Calculated properties

Calculations on PdHfLi (space group I4mm) with DFT (r2SCAN) yield a net magnetic moment of 0.00 μB/atom.
With DFT (r2SCAN), we obtain for elpasolite ScNaCs₂F₆ a density of 4.34 g/cm³, an energy above competing phases of -33 meV/atom and a cohesive energy of 4.75 eV/atom.
Calculations on SnHfBa₂O₆ (space group P4/mmm) with hybrid DFT (HSE06) yield a theoretical band gap of 3.34 eV.
With DFT (r2SCAN), we obtain for Sn₃Al₂Cu₃Ir₂TaHf₄ (space group C2) a volume of 19.3 Å³/atom.
Calculations on Sb at the Te position (Sb_Te) in GaTeI (space group Pnnm) with r²SCAN+rVV10, against HSE06's band edges (remark: relaxed again to a b axis 8% shorter than its try's) yield a defect's acceptor level, above the valence-band top of 0.71 eV and a defect's deepest level, from the nearer band edge of 0.71 eV.
Calculations on Bi₃LaK₄S₈ (space group R3̄m) with r²SCAN+rVV10 yield a bulk modulus of 48 GPa.
Calculations on LiCu₄Mg₅S₅O₂₀F₅ (space group P1̄) with DFT (r2SCAN) yield a bulk modulus of 65 GPa.
As measured, Cu2ZnSiS4 (α, orthorhombic) has a density of 3.964 g/cm³ (X-ray density). With DFT (r2SCAN), we obtain for kesterite Cu2ZnSiS4 (space group I-4) a density of 4.04 g/cm³, an energy above competing phases of -18 meV/atom and a cohesive energy of 3.89 eV/atom.
Calculations on the (210) NbZrN₂ surface (space group P4/nmm) with DFT (r2SCAN) yield a work function of 2.70 eV.
Calculations on La2Ce4O11 (space group P21/c) with DFT (r2SCAN) yield a bulk modulus of 154 GPa.
Calculations on Sn₂KCsO₃ (space group R3̄m) with hybrid DFT (HSE06) yield a theoretical least direct gap of 1.49 eV and a theoretical band gap with spin-orbit coupling of 1.40 eV.
With DFT (r2SCAN), we obtain for TaHoO₄ (space group P2/c) a bulk modulus of 164 GPa.
With DFT (r2SCAN), we obtain for Zn₄K₈Ge₄O₁₅ (space group P2₁) a volume of 15.3 Å³/atom.
With a learned potential, on slabs that it relaxed and DFT didn't, we obtain for MnZr₂Sb₃ (space group P4̄m2) a mean surface energy of the equilibrium shape, from slabs that a learned potential relaxed and DFT didn't of 1.03 J/m², a share of the equilibrium shape on its main form of face, from slabs that a learned potential relaxed and DFT didn't of 59 %, a flatness of the equilibrium shape, from slabs that a learned potential relaxed and DFT didn't of 1.2, an elongation of the equilibrium shape, from slabs that a learned potential relaxed and DFT didn't of 1 and a sphericity of the equilibrium shape, from slabs that a learned potential relaxed and DFT didn't of 0.89.
Calculations on HgCu₁₂Sr₅Si₆Se₂₄ (space group C2) with DFT (r2SCAN) yield a formation energy of -0.75 eV/atom.
With DFT (r2SCAN), we obtain for GdKSiO₄ (space group Pnma) a density of 4.61 g/cm³, an energy above competing phases of 33 meV/atom and a cohesive energy of 6.12 eV/atom.